First-principles data

Ca2Zn3In [Cm]; HSEsol; calculated band gap 0.00 eV
ordered In0.625Ga0.375Te [I4/mmm], neutral hydrogen at an interstitial site (H(i)), 32-atom simulation cell, with respect to the elemental phases; r2SCAN+SOC (remark: doubtful: it includes the strain energy of another functional's geometry); defect formation energy 0.37 eV
In2AlBSb4 [P1], neutral vacant boron site (Va(B)), 32-atom simulation cell, with respect to the elemental phases; HSE06 (remark: doubtful: it includes the strain energy of another functional's geometry); defect formation energy -1.04 eV
ThCr2Si2-type HoFe2Si2 [I4/mmm], (100) surface, 3.9 Å film; r²SCAN (remark: doubtful: the cell isn't fully relaxed); net magnetization 1.71 μB/atom